Task: estimate the DFT-PBEsol result for ordered KCd0.5Zn0.5Bi(11-20) surface [P-6m2] (film thickness 4.8 Å).
Answer: electron affinity χ 2.61 eV

Task: estimate the vdW-DF result for the (100) surface of ZrO2 [P42/nmc] (9.1 Å film).
Answer: electron affinity χ 2.44 eV
When ZrO2 (phase not stated) is measured, the electron affinity is 2.4 eV.

Q: What does DFT-PBE give for ordered Ge0.75Sn0.25(10-10) surface [P-3m1] (14.4 Å layer with hydrogen surface passivation)?
A: The electron affinity χ is 4.05 eV.

Task: estimate the DFT-PBEsol result for BiBaO2Br(100) surface [I4mm] (film thickness 6.1 Å).
Answer: electron affinity χ 3.18 eV

Q: What does HSE06@PBE give for the (10-10) surface of 2H-SiC [P63mc] (10.7 Å film, hydrogen-capped)?
A: The electron affinity χ is 1.79 eV.

Task: estimate the HSE06@PBE result for the (110) surface of rock-salt RbH [Fm-3m] (8.4 Å film).
Answer: electron affinity χ 0.80 eV

Q: What does AM05 give for wurtzite BP(10-10) surface [P6_3mc] (film thickness 11.0 Å)?
A: The electron affinity χ is 4.33 eV.

Task: estimate the WC result for a (001) surface slab of Li4NH (approximately 10 Å thick, with Ag on the outermost Li sites).
Answer: electron affinity χ 3.68 eV

Task: estimate the HSE06@PBE result for a sheet of InGa3Se4 [Cm] (2 layers) (remark: doubtful).
Answer: electron affinity χ 3.78 eV

Q: What does DFT-PBEsol give for Sn2Pb3S2Se3(11-20) surface [R-3m] (film thickness 8.6 Å)?
A: The electron affinity χ is 3.68 eV.

Task: estimate the DFT-PBE result for the (11-20) surface of Cd2Zn3S3Se2 [R3m] (7.9 Å film).
Answer: electron affinity χ 3.86 eV

Task: estimate the rVV10 result for a nanosheet of GeBi2Te4 [R3m] (number of layers: 1) (remark: doubtful).
Answer: electron affinity χ 4.94 eV

Q: What does PBE+D3(BJ) give for ordered CdS0.5Se0.5(11-20) surface [P3m1] (film thickness 4.3 Å)?
A: The electron affinity χ is 3.77 eV.

Task: estimate the HSE06@PBE result for the (11-20) surface of NaBiS2 [R-3m] (4.0 Å film).
Answer: electron affinity χ 2.32 eV

Task: estimate the DFT-r2SCAN result for 2H-ZnSe(10-10) surface (film thickness 7.0 Å).
Answer: electron affinity χ 3.58 eV
In the lab, ZnSe (F-43m) shows an electron affinity of 4.09 eV (approximate value).

Q: What does DFT (LDA) give for CdPb2S2Se(10-10) surface [P-3m1] (film thickness 3.6 Å)?
A: The electron affinity χ is 4.25 eV.

Task: estimate the PBE0 result for tetragonal YPO4(110) surface (film thickness 12.2 Å).
Answer: electron affinity χ 1.68 eV

Task: estimate the DFT-PBEsol result for ordered YSc0.5In0.5N2(11-20) surface [R3m] (film thickness 6.7 Å).
Answer: electron affinity χ 2.51 eV

Q: What does HSE06@PBE give for ZnPbPF(100) surface [P4/nmm] (film thickness 7.9 Å)?
A: The electron affinity χ is 3.29 eV.

Task: estimate the DFT-r2SCAN result for the (11-20) surface of In2AlAsSb2 [P3m1] (4.5 Å film).
Answer: electron affinity χ 3.72 eV

Task: estimate the DFT-PBEsol result for AlBN2(010) surface [Pmc2_1] (film thickness 20.1 Å).
Answer: electron affinity χ 3.25 eV

Q: What does DFT-PBEsol give for a nanosheet of BAs?
A: The electron affinity χ is 4.25 eV.

Q: What does DFT (LDA) give for ordered AlP0.5As0.5(11-20) surface [R3m] (film thickness 5.9 Å)?
A: The electron affinity χ is 5.24 eV.

Task: estimate the HSE06@PBE result for ordered Sn0.5Si0.5O2(100) surface [Pmn2_1] (film thickness 8.9 Å).
Answer: electron affinity χ 5.56 eV